Relaxed structures from a DFT study of Zr on Pt's site at the 1/2⟨110⟩ 60° dislocation in Pt (Fm-3m)

They can include metastable forms and reference structures, such as a clean host or a free molecule. Learned potentials proposed many of the starting structures, and made any amorphous part.

The defect in the dipole's cell (Pt629Zr), relaxed in PBEsol with the first 423 atoms held:
630
Lattice="42.2779 0 -0.6929 1.1936 27.1104 0.6847 0 0 8.3149" pbc="T T T"
Pt 40.86 10.074 -0.264
Pt 42.398 12.442 -0.335
Pt 39.259 14.587 -0.259
Pt 14.929 1.365 -0.198
Pt 39.349 7.726 -0.17
Pt 36.134 9.88 -0.16
Pt 37.696 12.225 -0.211
Pt 41.211 3.319 -0.053
Pt 37.839 5.403 -0.083
Pt 34.557 14.402 -0.139
Pt 34.724 0.798 -0.013
Pt 39.685 1.034 0.012
Pt 36.293 3.096 -0.031
Pt 32.961 19.008 -0.016
Pt 28.44 18.987 0.079
Pt 30.981 21.285 0.077
Pt 6.497 8.136 0.16
Pt 23.827 19.183 0.162
Pt 19.104 19.406 0.208
Pt 25.807 21.382 0.175
Pt 20.867 21.591 0.25
Pt 27.601 23.53 0.167
Pt 3.283 10.302 0.276
Pt 32.673 23.462 0.268
Pt 22.611 23.738 0.27
Pt 1.832 7.935 0.397
Pt 3.902 3.552 0.641
Pt 0.425 5.613 0.55
Pt 34.325 25.638 0.584
Pt 2.385 1.282 0.67
Pt 5.384 5.79 0.67
Pt 7.409 1.505 0.841
Pt 36.349 21.351 0.757
Pt 37.831 23.591 0.782
Pt 42.799 23.824 0.782
Pt 39.347 25.862 0.753
Pt 41.306 21.53 0.872
Pt 39.896 19.208 1.022
Pt 40.049 12.33 1.115
Pt 41.607 14.702 1.062
Pt 38.444 16.842 1.143
Pt 12.444 1.446 1.191
Pt 9.064 3.68 1.159
Pt 41.734 7.829 1.162
Pt 38.498 9.97 1.181
Pt 35.341 12.139 1.224
Pt 36.91 14.479 1.191
Pt 14.135 3.605 1.255
Pt 40.266 5.507 1.277
Pt 10.762 5.854 1.346
Pt 36.963 7.631 1.253
Pt 13.284 8.148 1.343
Pt 33.757 16.672 1.294
Pt 35.228 19.006 1.259
Pt 37.2 0.908 1.405
Pt 42.171 1.156 1.377
Pt 38.747 3.204 1.353
Pt 8.763 8.133 1.436
Pt 30.706 18.963 1.42
Pt 2.049 26.11 1.411
Pt 7.009 26.345 1.436
Pt 10.299 10.499 1.458
Pt 11.866 12.784 1.473
Pt 13.451 15.044 1.499
Pt 8.742 15.061 1.545
Pt 15.062 17.283 1.539
Pt 10.327 17.362 1.539
Pt 26.149 19.072 1.509
Pt 7.154 19.589 1.536
Pt 28.346 21.308 1.51
Pt 3.893 21.74 1.505
Pt 8.726 21.892 1.52
Pt 30.121 23.47 1.534
Pt 5.439 24.047 1.453
Pt 5.625 10.413 1.583
Pt 7.17 12.741 1.56
Pt 4.032 14.919 1.631
Pt 5.595 17.263 1.58
Pt 21.477 19.298 1.577
Pt 2.381 19.417 1.591
Pt 16.719 19.502 1.596
Pt 11.931 19.631 1.558
Pt 33.658 21.317 1.557
Pt 23.322 21.483 1.603
Pt 13.566 21.857 1.617
Pt 25.098 23.625 1.606
Pt 10.327 24.161 1.561
Pt 4.186 8.041 1.68
Pt 0.937 10.184 1.742
Pt 2.468 12.557 1.679
Pt 0.869 17.07 1.684
Pt 18.426 21.693 1.653
Pt 20.14 23.853 1.695
Pt 15.229 24.049 1.711
Pt 11.971 26.372 1.709
Pt 16.908 26.219 1.792
Pt 2.878 5.714 1.933
Pt 1.406 3.435 2.005
Pt 35.275 23.471 2.022
Pt 4.893 1.414 2.082
Pt 36.84 25.73 2.113
Pt 41.839 25.987 2.124
Pt 6.46 3.672 2.175
Pt 40.326 23.708 2.189
Pt 42.273 19.314 2.337
Pt 38.853 21.428 2.261
Pt 42.398 12.442 2.437
Pt 40.791 16.959 2.449
Pt 9.943 1.492 2.474
Pt 40.859 10.074 2.507
Pt 39.259 14.587 2.513
Pt 37.541 19.102 2.509
Pt 14.929 1.365 2.573
Pt 8.079 5.824 2.644
Pt 39.349 7.726 2.602
Pt 36.134 9.88 2.612
Pt 37.696 12.225 2.561
Pt 34.557 14.402 2.632
Pt 36.102 16.73 2.608
Pt 36.293 3.096 2.741
Pt 41.211 3.319 2.719
Pt 11.615 3.668 2.662
Pt 37.839 5.403 2.688
Pt 13.394 5.828 2.683
Pt 34.724 0.798 2.759
Pt 39.685 1.034 2.783
Pt 11.017 8.177 2.773
Pt 12.629 10.482 2.798
Pt 14.214 12.732 2.826
Pt 32.961 19.008 2.756
Pt 30.98 21.285 2.848
Pt 2.986 23.939 2.84
Pt 4.534 26.236 2.789
Pt 6.497 8.136 2.932
Pt 7.97 10.47 2.898
Pt 9.519 12.784 2.899
Pt 15.803 14.967 2.87
Pt 11.096 15.078 2.904
Pt 17.423 17.193 2.923
Pt 7.96 17.331 2.938
Pt 12.695 17.344 2.923
Pt 28.44 18.987 2.851
Pt 23.827 19.183 2.934
Pt 4.767 19.512 2.939
Pt 9.541 19.634 2.925
Pt 25.807 21.382 2.947
Pt 1.466 21.637 2.916
Pt 6.312 21.83 2.886
Pt 11.142 21.902 2.95
Pt 27.601 23.53 2.939
Pt 7.883 24.131 2.87
Pt 9.486 26.403 2.935
Pt 3.283 10.302 3.048
Pt 4.817 12.664 3.001
Pt 6.387 15.004 2.968
Pt 3.231 17.173 3.01
Pt 19.104 19.406 2.98
Pt 14.325 19.58 2.967
Pt 20.867 21.591 3.021
Pt 15.994 21.783 3.035
Pt 32.672 23.462 3.04
Pt 22.611 23.738 3.042
Pt 12.779 24.121 3.044
Pt 1.679 14.814 3.077
Pt 17.681 23.958 3.103
Pt 1.832 7.935 3.169
Pt 14.443 26.308 3.173
Pt 0.425 5.613 3.322
Pt 2.385 1.282 3.441
Pt 3.902 3.552 3.412
Pt 5.385 5.79 3.442
Pt 34.325 25.638 3.356
Pt 36.348 21.351 3.529
Pt 39.347 25.862 3.524
Pt 7.409 1.505 3.613
Pt 41.306 21.53 3.643
Pt 37.831 23.591 3.554
Pt 42.799 23.824 3.553
Pt 41.607 14.702 3.833
Pt 39.896 19.208 3.794
Pt 9.064 3.68 3.931
Pt 41.734 7.829 3.933
Pt 40.049 12.33 3.886
Pt 38.444 16.842 3.915
Pt 12.444 1.446 3.963
Pt 14.135 3.605 4.027
Pt 40.266 5.507 4.048
Pt 36.963 7.631 4.025
Pt 38.498 9.97 3.953
Pt 35.341 12.139 3.996
Pt 36.91 14.479 3.962
Pt 35.228 19.006 4.031
Pt 42.171 1.156 4.149
Pt 38.747 3.204 4.125
Pt 10.763 5.854 4.118
Pt 13.284 8.148 4.114
Pt 33.757 16.672 4.065
Pt 37.2 0.908 4.177
Pt 8.763 8.133 4.208
Pt 10.299 10.499 4.23
Pt 11.866 12.784 4.245
Pt 30.706 18.963 4.192
Pt 5.439 24.047 4.225
Pt 2.049 26.11 4.182
Pt 7.009 26.345 4.208
Pt 7.17 12.741 4.331
Pt 13.451 15.044 4.271
Pt 8.742 15.061 4.316
Pt 15.062 17.283 4.311
Pt 10.327 17.362 4.311
Pt 26.149 19.072 4.281
Pt 21.477 19.298 4.349
Pt 7.153 19.589 4.308
Pt 11.931 19.631 4.33
Pt 28.345 21.308 4.282
Pt 33.657 21.317 4.329
Pt 3.893 21.74 4.277
Pt 8.726 21.892 4.292
Pt 30.12 23.47 4.306
Pt 10.327 24.161 4.332
Pt 5.625 10.413 4.355
Pt 2.468 12.557 4.45
Pt 4.032 14.919 4.403
Pt 5.595 17.263 4.352
Pt 2.381 19.417 4.362
Pt 16.719 19.502 4.367
Pt 23.322 21.483 4.375
Pt 18.426 21.693 4.425
Pt 13.566 21.857 4.389
Pt 25.097 23.625 4.377
Pt 4.186 8.041 4.452
Pt 0.937 10.184 4.514
Pt 0.869 17.07 4.456
Pt 20.14 23.853 4.467
Pt 15.229 24.049 4.482
Pt 11.971 26.372 4.48
Pt 16.908 26.219 4.564
Pt 2.878 5.714 4.705
Pt 1.406 3.435 4.777
Pt 35.275 23.471 4.794
Pt 4.894 1.414 4.854
Pt 6.46 3.672 4.947
Pt 36.84 25.729 4.884
Pt 41.839 25.987 4.895
Pt 38.853 21.428 5.033
Pt 40.325 23.708 4.96
Pt 42.273 19.314 5.109
Pt 9.943 1.492 5.246
Pt 42.398 12.442 5.208
Pt 40.791 16.959 5.22
Pt 14.929 1.365 5.345
Pt 40.859 10.074 5.279
Pt 37.696 12.225 5.332
Pt 39.259 14.587 5.284
Pt 37.541 19.102 5.281
Pt 11.615 3.668 5.433
Pt 8.079 5.824 5.416
Pt 39.349 7.726 5.373
Pt 36.134 9.88 5.384
Pt 34.557 14.402 5.404
Pt 36.102 16.73 5.38
Pt 34.724 0.798 5.53
Pt 36.293 3.096 5.513
Pt 41.211 3.319 5.491
Pt 37.839 5.403 5.46
Pt 13.394 5.828 5.455
Pt 11.017 8.177 5.545
Pt 32.961 19.008 5.528
Pt 39.685 1.034 5.555
Pt 12.629 10.482 5.569
Pt 14.214 12.732 5.597
Pt 15.803 14.967 5.641
Pt 28.44 18.987 5.622
Pt 30.98 21.285 5.62
Pt 2.986 23.939 5.612
Pt 7.883 24.131 5.642
Pt 4.534 26.236 5.56
Pt 6.497 8.136 5.703
Pt 7.97 10.47 5.67
Pt 9.519 12.784 5.67
Pt 6.387 15.004 5.739
Pt 11.096 15.078 5.675
Pt 17.423 17.193 5.695
Pt 7.96 17.331 5.71
Pt 12.695 17.344 5.695
Pt 23.827 19.183 5.705
Pt 4.767 19.512 5.711
Pt 9.541 19.634 5.697
Pt 14.325 19.58 5.739
Pt 25.806 21.382 5.718
Pt 1.465 21.637 5.688
Pt 6.312 21.83 5.658
Pt 11.142 21.902 5.722
Pt 27.6 23.529 5.711
Pt 9.486 26.403 5.706
Pt 3.283 10.302 5.819
Pt 4.817 12.664 5.772
Pt 1.679 14.814 5.848
Pt 3.231 17.173 5.782
Pt 19.104 19.406 5.751
Pt 20.867 21.591 5.793
Pt 15.994 21.783 5.807
Pt 32.672 23.462 5.812
Pt 22.61 23.738 5.813
Pt 12.779 24.121 5.815
Pt 1.832 7.935 5.94
Pt 17.68 23.958 5.875
Pt 14.443 26.308 5.944
Pt 0.425 5.613 6.093
Pt 34.325 25.638 6.127
Pt 2.385 1.282 6.213
Pt 3.902 3.552 6.184
Pt 5.385 5.79 6.213
Pt 36.348 21.351 6.3
Pt 37.831 23.591 6.326
Pt 42.799 23.824 6.325
Pt 39.347 25.862 6.296
Pt 7.409 1.505 6.384
Pt 41.306 21.53 6.415
Pt 41.607 14.702 6.605
Pt 39.896 19.208 6.565
Pt 12.444 1.446 6.735
Pt 9.064 3.68 6.702
Pt 41.734 7.829 6.705
Pt 38.498 9.97 6.725
Pt 40.049 12.33 6.658
Pt 36.91 14.479 6.734
Pt 38.444 16.842 6.686
Pt 14.135 3.605 6.798
Pt 40.266 5.507 6.82
Pt 36.963 7.631 6.797
Pt 35.341 12.139 6.768
Pt 33.757 16.672 6.837
Pt 35.228 19.006 6.802
Pt 37.2 0.908 6.948
Pt 42.171 1.156 6.921
Pt 38.747 3.204 6.897
Pt 10.762 5.854 6.889
Pt 13.284 8.148 6.886
Pt 8.763 8.133 6.98
Pt 10.299 10.499 7.002
Pt 11.866 12.784 7.017
Pt 13.451 15.044 7.042
Pt 30.706 18.962 6.963
Pt 3.893 21.74 7.048
Pt 5.439 24.047 6.996
Pt 2.049 26.11 6.954
Pt 7.009 26.345 6.979
Pt 5.625 10.413 7.126
Pt 7.17 12.741 7.103
Pt 8.742 15.061 7.088
Pt 5.595 17.263 7.123
Pt 15.062 17.283 7.083
Pt 10.327 17.362 7.083
Pt 26.149 19.072 7.053
Pt 21.477 19.298 7.12
Pt 2.381 19.417 7.134
Pt 16.719 19.502 7.139
Pt 7.153 19.589 7.08
Pt 11.931 19.631 7.101
Pt 28.345 21.308 7.054
Pt 33.657 21.317 7.101
Pt 23.322 21.483 7.147
Pt 8.726 21.892 7.063
Pt 30.12 23.47 7.078
Pt 25.097 23.625 7.149
Pt 10.327 24.161 7.104
Pt 4.186 8.041 7.224
Pt 2.468 12.557 7.222
Pt 4.032 14.919 7.174
Pt 0.869 17.07 7.227
Pt 18.426 21.693 7.196
Pt 13.566 21.857 7.16
Pt 20.14 23.853 7.239
Pt 0.937 10.184 7.286
Pt 15.229 24.049 7.254
Pt 16.908 26.219 7.336
Pt 11.971 26.372 7.252
Pt 1.406 3.435 7.549
Pt 2.878 5.714 7.477
Pt 4.893 1.414 7.625
Pt 35.275 23.471 7.566
Pt 6.46 3.672 7.718
Pt 40.325 23.708 7.732
Pt 36.84 25.729 7.656
Pt 41.839 25.987 7.667
Pt 38.853 21.428 7.804
Pt 42.273 19.314 7.88
Pt 9.943 1.492 8.018
Pt 40.791 16.959 7.992
Pt 37.541 19.102 8.053
Pt 11.615 3.668 8.205
Pt 8.079 5.824 8.187
Pt 13.393 5.828 8.227
Pt 36.102 16.73 8.152
Pt 11.017 8.177 8.317
Pt 12.629 10.482 8.341
Pt 4.533 26.236 8.332
Pt 7.97 10.47 8.442
Pt 14.214 12.732 8.369
Pt 9.519 12.784 8.442
Pt 15.803 14.967 8.413
Pt 11.096 15.078 8.447
Pt 6.312 21.83 8.429
Pt 2.986 23.939 8.384
Pt 7.883 24.131 8.414
Pt 4.817 12.664 8.544
Pt 6.387 15.004 8.511
Pt 17.423 17.193 8.467
Pt 7.96 17.331 8.482
Pt 12.695 17.344 8.467
Pt 4.767 19.512 8.483
Pt 9.541 19.634 8.468
Pt 14.325 19.58 8.511
Pt 1.465 21.637 8.46
Pt 11.142 21.902 8.493
Pt 9.485 26.403 8.478
Pt 1.679 14.814 8.62
Pt 3.231 17.173 8.554
Pt 15.994 21.783 8.578
Pt 17.68 23.958 8.647
Pt 12.779 24.121 8.587
Pt 14.443 26.308 8.716
Pt 24.83 0.911 -0.37
Pt 29.766 0.763 -0.281
Pt 19.887 1.141 -0.294
Pt 26.516 3.063 -0.293
Pt 28.166 5.282 -0.19
Pt 23.309 5.445 -0.225
Pt 31.404 2.98 -0.138
Pt 33.01 5.248 -0.097
Pt 29.832 7.507 -0.148
Pt 25.01 7.639 -0.148
Pt 34.585 7.553 -0.113
Pt 31.409 9.779 -0.119
Pt 26.669 9.854 -0.123
Pt 28.278 12.093 -0.079
Pt 32.986 12.082 -0.124
Pt 23.57 12.304 -0.059
Pt 29.862 14.356 -0.053
Pt 25.169 14.505 0.008
Pt 31.429 16.642 -0.038
Pt 20.488 14.744 0.061
Pt 26.769 16.727 0.052
Pt 22.11 16.969 0.122
Pt 29.296 25.683 0.235
Pt 24.326 25.875 0.278
Pt 19.376 26.112 0.375
Pt 27.293 0.822 1.026
Pt 22.358 1.021 1.046
Pt 17.405 1.258 1.141
Pt 24.055 3.178 1.095
Pt 28.951 3.016 1.153
Pt 19.123 3.394 1.15
Pt 30.591 5.239 1.243
Pt 25.738 5.357 1.173
Pt 20.872 5.547 1.176
Pt 15.929 5.751 1.247
Pt 27.409 7.558 1.228
Pt 22.619 7.734 1.217
Pt 32.247 0.739 1.261
Pt 33.847 3.01 1.324
Pt 35.421 5.31 1.308
Pt 32.197 7.507 1.27
Pt 17.89 7.949 1.265
Pt 29.037 9.795 1.267
Pt 33.77 9.812 1.255
Pt 24.303 9.945 1.265
Pt 19.612 10.168 1.3
Pt 30.634 12.065 1.288
Pt 25.926 12.166 1.319
Pt 32.211 14.359 1.292
Pt 14.956 10.409 1.369
Pt 21.237 12.394 1.357
Pt 16.558 12.637 1.41
Pt 27.516 14.407 1.365
Pt 22.829 14.618 1.423
Pt 29.098 16.66 1.394
Pt 18.149 14.86 1.466
Pt 24.441 16.839 1.477
Pt 19.771 17.084 1.527
Pt 26.805 25.769 1.621
Pt 31.794 25.646 1.724
Pt 21.849 25.991 1.713
Pt 24.825 0.917 2.403
Pt 29.763 0.765 2.488
Pt 19.869 1.126 2.477
Pt 26.501 3.088 2.49
Pt 21.572 3.258 2.498
Pt 23.308 5.445 2.548
Pt 31.401 2.981 2.633
Pt 16.639 3.508 2.587
Pt 28.167 5.278 2.581
Pt 18.415 5.65 2.591
Pt 29.8 7.509 2.635
Zr 25.01 7.639 2.606
Pt 20.248 7.837 2.62
Pt 26.669 9.849 2.65
Pt 32.986 12.082 2.648
Pt 33.006 5.248 2.674
Pt 34.579 7.552 2.656
Pt 15.571 8.061 2.685
Pt 31.402 9.779 2.653
Pt 21.95 10.05 2.666
Pt 17.283 10.295 2.717
Pt 28.292 12.117 2.693
Pt 23.579 12.267 2.722
Pt 29.87 14.371 2.719
Pt 31.43 16.645 2.734
Pt 18.899 12.515 2.768
Pt 25.17 14.492 2.78
Pt 20.49 14.739 2.831
Pt 26.768 16.726 2.824
Pt 22.11 16.962 2.891
Pt 29.292 25.688 3.004
Pt 24.325 25.875 3.05
Pt 19.371 26.109 3.146
Pt 27.292 0.821 3.793
Pt 22.355 1.018 3.818
Pt 17.405 1.258 3.916
Pt 28.952 3.014 3.927
Pt 24.05 3.173 3.868
Pt 19.123 3.393 3.924
Pt 25.739 5.346 3.942
Pt 20.869 5.545 3.948
Pt 32.248 0.74 4.031
Pt 30.59 5.239 4.017
Pt 15.928 5.75 4.017
Pt 32.197 7.507 4.037
Pt 27.407 7.553 3.998
Pt 22.619 7.728 3.991
Pt 17.89 7.949 4.031
Pt 29.035 9.794 4.04
Pt 33.77 9.812 4.025
Pt 24.304 9.937 4.038
Pt 33.848 3.011 4.095
Pt 35.421 5.311 4.079
Pt 19.612 10.168 4.075
Pt 14.956 10.409 4.14
Pt 30.634 12.065 4.061
Pt 25.925 12.161 4.092
Pt 21.237 12.392 4.129
Pt 27.514 14.403 4.139
Pt 32.211 14.359 4.066
Pt 16.559 12.637 4.181
Pt 22.828 14.617 4.191
Pt 18.149 14.861 4.237
Pt 29.097 16.658 4.168
Pt 24.441 16.838 4.246
Pt 19.771 17.084 4.297
Pt 26.804 25.768 4.391
Pt 31.794 25.647 4.494
Pt 21.847 25.99 4.487
Pt 24.827 0.909 5.175
Pt 19.886 1.14 5.249
Pt 29.767 0.763 5.259
Pt 26.519 3.054 5.274
Pt 21.596 3.281 5.271
Pt 23.306 5.44 5.322
Pt 31.405 2.98 5.405
Pt 16.64 3.509 5.359
Pt 33.01 5.248 5.444
Pt 28.166 5.28 5.353
Pt 18.408 5.651 5.363
Pt 29.829 7.508 5.418
Pt 25.011 7.628 5.356
Pt 34.585 7.553 5.426
Pt 20.22 7.838 5.406
Pt 26.667 9.849 5.424
Pt 31.408 9.779 5.424
Pt 21.953 10.052 5.438
Pt 32.986 12.082 5.419
Pt 15.567 8.06 5.454
Pt 17.281 10.296 5.489
Pt 28.277 12.091 5.464
Pt 23.572 12.293 5.503
Pt 18.898 12.519 5.539
Pt 29.862 14.355 5.49
Pt 31.428 16.642 5.506
Pt 25.168 14.501 5.553
Pt 20.488 14.745 5.601
Pt 26.769 16.725 5.595
Pt 22.11 16.969 5.661
Pt 29.294 25.684 5.773
Pt 24.324 25.874 5.821
Pt 19.375 26.111 5.919
Pt 27.307 0.797 6.567
Pt 22.361 1.023 6.59
Pt 24.062 3.174 6.639
Pt 17.411 1.259 6.686
Pt 28.958 3.012 6.698
Pt 19.127 3.396 6.695
Pt 25.742 5.35 6.715
Pt 20.865 5.547 6.72
Pt 32.249 0.739 6.804
Pt 30.597 5.236 6.788
Pt 15.923 5.749 6.79
Pt 32.223 7.508 6.811
Pt 27.41 7.557 6.771
Pt 22.619 7.732 6.762
Pt 17.866 7.948 6.806
Pt 29.04 9.79 6.811
Pt 33.775 9.815 6.797
Pt 24.304 9.944 6.809
Pt 19.609 10.174 6.845
Pt 30.632 12.061 6.831
Pt 32.209 14.357 6.836
Pt 33.849 3.011 6.867
Pt 35.421 5.312 6.851
Pt 14.956 10.408 6.912
Pt 25.922 12.17 6.864
Pt 21.234 12.403 6.9
Pt 27.514 14.402 6.909
Pt 29.098 16.654 6.938
Pt 16.558 12.638 6.953
Pt 22.822 14.644 6.964
Pt 18.149 14.862 7.009
Pt 24.443 16.847 7.019
Pt 19.771 17.086 7.069
Pt 26.803 25.764 7.163
Pt 31.794 25.647 7.267
Pt 21.849 25.994 7.258
Pt 21.598 3.283 8.042
Pt 16.64 3.509 8.13
Pt 18.409 5.651 8.135
Pt 20.219 7.838 8.152
Pt 15.568 8.061 8.231
Pt 21.952 10.057 8.207
Pt 17.281 10.296 8.261
Pt 18.898 12.519 8.311

The defect in the perfect supercell (Pt242Zr), relaxed in PBEsol with the first 39 atoms held:
243
Lattice="21.6026 0 1.3858 12.0015 20.3671 1.3858 0 0 8.3149" pbc="T T T"
Pt 7.201 6.789 1.386
Pt 8.801 9.052 1.386
Pt 8.001 4.526 2.772
Pt 9.601 6.789 2.772
Pt 6.401 9.052 2.772
Pt 11.201 9.052 2.772
Pt 25.603 9.052 2.772
Pt 17.602 11.315 2.772
Pt 22.403 11.315 2.772
Pt 19.202 13.578 2.772
Pt 20.803 15.841 2.772
Pt 7.201 6.789 4.157
Pt 8.801 9.052 4.157
Pt 20.002 11.315 4.157
Pt 21.603 13.578 4.157
Pt 8.001 4.526 5.543
Pt 9.601 6.789 5.543
Pt 6.401 9.052 5.543
Pt 11.201 9.052 5.543
Pt 25.603 9.052 5.543
Pt 17.602 11.315 5.543
Pt 22.403 11.315 5.543
Pt 19.202 13.578 5.543
Pt 20.803 15.841 5.543
Pt 7.201 6.789 6.929
Pt 8.801 9.052 6.929
Pt 20.002 11.315 6.929
Pt 21.603 13.578 6.929
Pt 8.001 4.526 8.315
Pt 9.601 6.789 8.315
Pt 6.401 9.052 8.315
Pt 11.201 9.052 8.315
Pt 25.603 9.052 8.315
Pt 17.602 11.315 8.315
Pt 22.403 11.315 8.315
Pt 19.202 13.578 8.315
Pt 20.803 15.841 8.315
Pt 20.002 11.315 9.701
Pt 21.603 13.578 9.701
Pt 0.003 -0.001 0
Pt 2.432 -0.001 1.398
Pt 7.21 0.001 1.384
Pt 11.996 0 1.383
Pt 16.801 0.001 1.385
Pt 4.006 2.264 1.387
Pt 8.804 2.267 1.385
Pt 13.601 2.262 1.386
Pt 18.401 2.265 1.384
Pt 5.6 4.526 1.386
Pt 10.403 4.528 1.385
Pt 15.203 4.529 1.386
Pt 12.001 6.789 1.385
Pt 16.8 6.796 1.383
Pt 13.599 9.053 1.385
Pt 10.401 11.314 1.386
Pt 15.204 11.315 1.386
Pt 12.003 13.572 1.384
Pt 13.601 15.839 1.388
Pt 0.005 -0.002 2.772
Pt 4.834 0.001 2.772
Pt 9.597 0 2.769
Pt 14.373 0.001 2.782
Pt 19.203 0 2.751
Pt 1.604 2.259 2.772
Pt 6.408 2.268 2.772
Pt 11.2 2.265 2.77
Pt 16.001 2.264 2.771
Pt 20.803 2.263 2.773
Pt 3.199 4.525 2.772
Pt 12.803 4.526 2.771
Pt 22.402 4.525 2.771
Pt 17.592 4.554 2.781
Pt 4.8 6.789 2.772
Pt 14.399 6.792 2.769
Pt 19.201 6.794 2.771
Pt 24.003 6.789 2.772
Pt 15.999 9.06 2.769
Pt 20.804 9.051 2.771
Pt 8 11.316 2.772
Pt 12.804 11.308 2.771
Pt 27.203 11.312 2.773
Pt 9.603 13.573 2.773
Pt 14.405 13.576 2.77
Pt 24.001 13.578 2.773
Pt 28.802 13.576 2.772
Pt 11.212 15.812 2.784
Pt 16.002 15.841 2.772
Pt 25.603 15.84 2.772
Pt 30.405 15.842 2.772
Pt 12.804 18.104 2.773
Pt 17.607 18.103 2.77
Pt 22.403 18.103 2.771
Pt 27.206 18.105 2.771
Pt 32.008 18.102 2.771
Pt 2.429 -0.001 4.147
Pt 7.205 0 4.16
Pt 11.969 -0.001 4.157
Pt 16.798 0.002 4.157
Pt 4.005 2.263 4.157
Pt 8.802 2.265 4.158
Pt 13.594 2.264 4.157
Pt 18.4 2.268 4.156
Pt 5.599 4.527 4.158
Pt 10.402 4.527 4.157
Pt 15.198 4.531 4.156
Pt 19.998 4.529 4.157
Pt 12 6.788 4.157
Pt 16.791 6.82 4.156
Pt 21.602 6.788 4.157
Pt 13.601 9.05 4.157
Pt 18.404 9.059 4.157
Pt 23.203 9.051 4.158
Pt 10.399 11.308 4.158
Pt 15.202 11.318 4.158
Pt 24.803 11.315 4.158
Pt 12.012 13.547 4.159
Pt 16.803 13.579 4.158
Pt 26.403 13.578 4.157
Pt 13.605 15.836 4.158
Pt 18.402 15.84 4.157
Pt 23.205 15.841 4.157
Pt 28.005 15.842 4.157
Pt 15.21 18.103 4.157
Pt 20.002 18.102 4.157
Pt 24.798 18.105 4.157
Pt 29.605 18.104 4.158
Pt 0.001 -0.001 5.543
Pt 4.806 0 5.546
Pt 9.592 -0.001 5.545
Pt 14.37 0.001 5.531
Pt 1.598 2.262 5.543
Pt 6.401 2.264 5.544
Pt 11.196 2.265 5.545
Pt 15.999 2.263 5.541
Pt 20.802 2.263 5.542
Pt 3.201 4.527 5.543
Pt 12.802 4.526 5.543
Pt 22.401 4.525 5.543
Pt 17.591 4.554 5.531
Pt 4.803 6.79 5.542
Pt 14.399 6.792 5.545
Pt 19.201 6.794 5.542
Pt 24.003 6.789 5.544
Pt 15.999 9.059 5.544
Pt 20.803 9.052 5.543
Pt 8 11.316 5.544
Pt 12.804 11.307 5.546
Pt 27.203 11.316 5.543
Pt 9.602 13.573 5.544
Pt 14.405 13.575 5.545
Pt 24.004 13.578 5.543
Pt 28.804 13.579 5.543
Pt 11.211 15.813 5.533
Pt 16.001 15.841 5.544
Pt 25.604 15.842 5.543
Pt 30.409 15.838 5.544
Pt 12.803 18.103 5.543
Pt 17.604 18.102 5.545
Pt 22.396 18.099 5.543
Pt 27.2 18.108 5.542
Pt 32.007 18.099 5.543
Pt 19.202 0 5.562
Pt 2.4 0 6.929
Pt 7.202 -0.001 6.93
Pt 11.994 0 6.93
Pt 16.799 0.001 6.928
Pt 3.998 2.263 6.93
Pt 8.8 2.265 6.93
Pt 13.599 2.262 6.928
Pt 18.398 2.265 6.928
Pt 5.6 4.526 6.929
Pt 10.402 4.527 6.929
Pt 15.203 4.528 6.926
Pt 20.001 4.524 6.928
Pt 12.001 6.789 6.929
Pt 16.8 6.795 6.93
Pt 21.604 6.791 6.928
Pt 13.599 9.053 6.929
Pt 18.402 9.053 6.929
Pt 23.203 9.055 6.928
Pt 10.401 11.314 6.93
Pt 15.204 11.314 6.929
Pt 24.803 11.316 6.928
Pt 12.003 13.571 6.932
Pt 16.802 13.579 6.93
Pt 26.403 13.578 6.929
Pt 13.6 15.838 6.928
Pt 18.401 15.839 6.929
Pt 23.204 15.841 6.929
Pt 28.004 15.842 6.929
Pt 15.203 18.105 6.929
Pt 20 18.1 6.93
Pt 24.797 18.104 6.928
Pt 29.604 18.104 6.926
Pt 4.808 0 8.313
Pt 9.6 0.001 8.314
Pt 14.402 0.001 8.314
Zr 19.202 0 8.314
Pt 1.599 2.261 8.316
Pt 6.402 2.264 8.315
Pt 11.201 2.265 8.315
Pt 15.998 2.265 8.313
Pt 20.8 2.26 8.315
Pt 3.202 4.528 8.316
Pt 12.805 4.526 8.314
Pt 17.602 4.526 8.314
Pt 22.418 4.547 8.315
Pt 4.804 6.79 8.316
Pt 14.4 6.791 8.314
Pt 19.204 6.787 8.314
Pt 24.012 6.803 8.315
Pt 16 9.053 8.314
Pt 20.803 9.052 8.315
Pt 8 11.315 8.315
Pt 12.803 11.314 8.316
Pt 27.202 11.31 8.314
Pt 9.6 13.58 8.316
Pt 14.403 13.576 8.315
Pt 24 13.578 8.314
Pt 28.801 13.576 8.315
Pt 11.201 15.841 8.315
Pt 15.999 15.841 8.315
Pt 25.602 15.839 8.314
Pt 30.404 15.843 8.315
Pt 12.806 18.102 8.315
Pt 17.602 18.102 8.315
Pt 22.402 18.103 8.315
Pt 27.205 18.106 8.313
Pt 32.006 18.102 8.316
Pt 20.002 4.524 9.7
Pt 21.605 6.791 9.701
Pt 18.403 9.053 9.699
Pt 23.203 9.056 9.702
Pt 24.802 11.314 9.701
Pt 16.803 13.579 9.7
Pt 26.393 13.564 9.7
Pt 18.402 15.84 9.7
Pt 23.204 15.841 9.701
Pt 27.989 15.82 9.7
Pt 15.205 18.105 9.702
Pt 20.004 18.102 9.7
Pt 24.806 18.105 9.7
Pt 29.606 18.107 9.7
